We ran PBEsol on CdGeN2 (P3m1, no. 156) and found that its volume per atom is 13 Å³ per atom.

When PtAu (P4/mmm, no. 123) (3:3 superlattice) is calculated with PBE, the volume per atom is 17 Å³ per atom.